DFT results

MnFeF5·2H2O (Imma) was studied in r2SCAN+U, where its highest mode slope equals -10.2 cm-1/GPa, its highest mode Gruneisen parameter equals -0.15, its least Gruneisen parameter of modes from 50 cm-1 equals -2.6 and its bulk modulus equals 54 GPa.

TiFeAs (P-62m) was studied in r2SCAN, where its highest mode slope equals 3.5 cm-1/GPa, its highest mode Gruneisen parameter equals 1.78, its least Gruneisen parameter of modes from 50 cm-1 equals 1.5 and its bulk modulus equals 154 GPa.

Within r2SCAN+U, Y2Mn2O7 (Fd-3m) is found to have a highest mode slope of 6.0 cm-1/GPa, a highest mode Gruneisen parameter of 1.77, a least Gruneisen parameter of modes from 50 cm-1 of 0.41 and a bulk modulus of 205 GPa.

NiRuSe4 (P2_1/c) was studied in r2SCAN, where its highest mode slope equals 3.5 cm-1/GPa, its highest mode Gruneisen parameter equals 1.42, its least Gruneisen parameter of modes from 50 cm-1 equals 0.7 and its bulk modulus equals 105 GPa.

Within r2SCAN, LaGa2Al2 (I4/mmm) is found to have a highest mode slope of 5.1 cm-1/GPa, a highest mode Gruneisen parameter of 1.40, a least Gruneisen parameter of modes from 50 cm-1 of 1.4 and a bulk modulus of 78 GPa.

LaPdSb2 (P4/nmm) was studied in r2SCAN+rVV10, where its highest mode slope equals 2.7 cm-1/GPa, its highest mode Gruneisen parameter equals 1.13, its least Gruneisen parameter of modes from 50 cm-1 equals 0.6 and its bulk modulus equals 71 GPa.

Within r2SCAN+rVV10, Bi3O2S3 (I4/mmm) is found to have a highest mode slope of 6.3 cm-1/GPa, a highest mode Gruneisen parameter of 0.85, a least Gruneisen parameter of modes from 50 cm-1 of 0.5 and a bulk modulus of 72 GPa.

Within r2SCAN, pyrochlore Lu2Ge2O7 (Fd-3m) is found to have a highest mode slope of 5.2 cm-1/GPa, a highest mode Gruneisen parameter of 1.51, a least Gruneisen parameter of modes from 50 cm-1 of 0.3 and a bulk modulus of 226 GPa.